Computed values

We ran HSE06 on r2SCAN geometries on a primary knock-on boron atom in BN (boron nitride) (hexagonal BN structure, bonded to 3 N, 192-atom cell at 0 K, at r2SCAN+rVV10's lattice, kicked about 3° off [10-10], 59° from pointing at a bonded neighbour, on a line that passes 0.1 Å from the N atom 2.9 Å ahead, one trajectory after a recoil of 67.5 eV) (remark: not checked against measurements) and found that its E_stored (relaxed defect configuration) is 9.43 eV.
We ran r²SCAN on a recoiling C atom in SiC in P63mc (4H polytype, on one of the polytype's inequivalent sites, bonded to 4 Si, 192-atom cell at 0 K, kicked about 3° off [000-1], 3° from pointing at a bonded neighbour, on a line that passes 0.1 Å from the Si atom 1.9 Å ahead, one trajectory after a recoil of 97.2 eV) (remark: not checked against measurements; run without spin, though a magnetic state lies lower) and found that its E_stored (relaxed defect configuration) is 17.92 eV.
We ran r2SCAN molecular dynamics on a primary knock-on arsenic atom in AlAs (aluminum arsenide) in F-43m (4 Al nearest neighbours, 144-atom supercell at 0 K, initial velocity ~3° from [-1-1-1] and 3° from the vector to one of those neighbours, aimed to miss the Al atom 2.5 Å ahead by 0.1 Å) (remark: not checked against measurements) and found that its stored energy E_stored of the relaxed displacement damage from a primary knock-on atom of 11.9 eV is 5.43 eV.
We ran r²SCAN on a primary knock-on antimony atom in GaSb (gallium antimonide) in F-43m (E_PKA = 15.7 eV, one run, T = 0 K, 144 atoms, CN = 4 (Ga), initial velocity along [0.17 -1 0.01], 48° off the PKA→bonded neighbor vector, impact parameter b = 1.8 Å to Ga 4.8 Å ahead) (remark: not checked against measurements) and found that its E_stored (relaxed defect configuration) is 1.42 eV.
When a recoiling Al atom in AlSb in F-43m (bonded to 4 Sb, 144-atom cell at 0 K, kicked along [1 1 0.17], 28° from pointing at a bonded neighbour, on a line that passes 0.5 Å from the Al atom 4.3 Å ahead, one trajectory after a recoil of 15.7 eV) is calculated with PBEsol on r2SCAN geometries (remark: not checked against measurements), the E_stored (relaxed defect configuration) is 2.24 eV.